DFT results

We ran GGA-PBEsol on Hf substituting for Mn in MnGaGe in P4/nmm (1 in 8) and found that its energy of substitution is 0.13 eV.
We ran PET-OMat-S (machine-learned potential) on the (110) surface of TiNi2Ga in P4/mmm (6.4 Å film) and found that its surface energy per unit area is 1.30 J/m^2.